Simulation summary

r2SCAN meta-GGA gives an In atom (bonded to 6 O; 3.55 Å from the defect) at an O vacancy holding one H (charge -1; as H on metal; the missing O was bonded to 1 In and 2 Ga; nearest metals Ga at 1.8 Å, Ga at 2.0 Å, In at 2.5 Å, Zn at 3.3 Å and Ga at 3.4 Å) in amorphous In-Ga-Zn oxide (In:Ga:Zn = 1:4:1) (remark: not checked against measurements; a learned potential made the glass; it may ionize in a larger cell; metals trap two of the electrons, and in HSE06 such forms are almost never as stable as charge +1; without the cell's charged background, about 0.2 eV higher per unit of positive charge; with the core hole its sign may differ) a ΔE_B(In 1s, initial state) with respect to the pristine-film In average of -0.12 eV and an initial-state contribution to the In 1s binding energy shift, referenced to the same atom with no defect present of 0.14 eV. r2SCAN meta-GGA gives an In atom (bonded to 4 O and 1 H; to 5 O without the defect; 2.05 Å from the defect) at an O vacancy holding two H (charge 0; as two H on metals; the missing O was bonded to 2 In and 1 Zn; nearest metals Zn at 1.9 Å, In at 2.2 Å, In at 2.4 Å, Zn at 3.2 Å and In at 3.4 Å) in a-In-Zn-O (cation ratio In:Zn = 5:1) (remark: not checked against measurements; a learned potential made the glass; the structure isn't a minimum in HSE06; with the core hole its sign may differ) a ΔE_B(In 1s, initial state) with respect to the pristine-film In average of 0.49 eV and an initial-state contribution to the In 1s binding energy shift, referenced to the same atom with no defect present of 0.61 eV. r2SCAN meta-GGA predicts that an In atom (bonded to 5 O; 3.96 Å from the defect) at an O vacancy with one H 2.3 Å away (charge -1; as H on metal; the missing O was bonded to 1 In and 3 Zn; the metals nearest to the vacant site are In at 1.9 Å, Zn at 2.0 Å, Zn at 2.2 Å, Zn at 2.2 Å and In at 3.0 Å) in a-In-Zn-O (cation ratio In:Zn = 1:1) (remark: not checked against measurements; a learned potential made the glass; it may ionize in a larger cell; metals trap two of the electrons, and in HSE06 such forms are almost never as stable as charge +1; without the cell's charged background, about 0.2 eV higher per unit of positive charge; with the core hole its sign may differ) has a ΔE_B(In 1s, initial state) with respect to the pristine-film In average of -0.02 eV and an initial-state contribution to the In 1s binding energy shift, referenced to the same atom with no defect present of -0.16 eV. r2SCAN meta-GGA gives an In atom (bonded to 6 O; 4.00 Å from the defect) at an O vacancy with one H 3.3 Å away (charge -1; as H on metal; the missing O was bonded to 2 Ga and 1 Zn; the metals nearest to the vacant site are Ga at 1.6 Å, In at 2.0 Å, Ga at 2.2 Å, Zn at 3.3 Å and In at 3.7 Å) in amorphous In-Ga-Zn oxide (In:Ga:Zn = 10:1:1) (remark: not checked against measurements; a learned potential made the glass; it may ionize in a larger cell; metals trap two of the electrons, and in HSE06 such forms are almost never as stable as charge +1; includes a lasting rearrangement of the glass; without the cell's charged background, about 0.2 eV higher per unit of positive charge; with the core hole its sign may differ) a ΔE_B(In 1s, initial state) with respect to the pristine-film In average of 0.19 eV and an initial-state contribution to the In 1s binding energy shift, referenced to the same atom with no defect present of 0.00 eV.